HSE06 predicts that americium monophosphide (AmP) in Fm-3m has an electronic DOS in a window of about ±0.4 eV centered on the Fermi energy of 0.911 states/eV per atom, a spin polarisation of the electronic states near the Fermi level of 90.17 % and a highest spin magnetic moment among all atomic sites of 5.952 Bohr magnetons.
r²SCAN+rVV10 gives a neutral H interstitial in LaAl3Ge2 in P63/mmc (48-atom cell) an electronic DOS in a window of about ±0.4 eV centered on the Fermi energy of 0.375 states/eV per atom.
PBEsol predicts that a (100) film of ScPd2Cu (~10 Å slab cut parallel to the {110} planes of the tetragonal parent structure) has a work function Φ of 3.97 eV.
SevenNet-l3i5 (machine-learned potential) predicts that the (100) surface of CsTl2NbTe4 in I-42m (12.3 Å film) has a surface formation energy of 0.08 J/m^2.
PBE0@PBE predicts that a neutral Te vacancy (site 1 of 3) in a sheet of Sb4Se3Te3 (20-atom cell) (remark: doubtful) has an ionization potential (IP) of 5.46 eV.
HSE06 gives dimagnesium titanate (Mg2TiO4) in Pbam a calculated width of the largest electronic gap close to EF of 4.228 eV and a calculated E_LUMO − E_HOMO of 4.228 eV.
SevenNet-0 (machine-learned potential) gives a neutral vacancy on the Mo sublattice (14-fold site) in dimolybdenum nitride (Mo2N) in Pmmn (24-atom simulation cell, N-rich chemical potentials) a ΔEf of 1.58 eV.
r2SCAN gives InBiSb in P6_3/mmc an enthalpy of formation of 0.12 eV per atom.